DFT results

DFT-PBEsol run on LuAlB₂O₆ [No. 148] finished: mean atomic volume = 9.5 Å³ per atom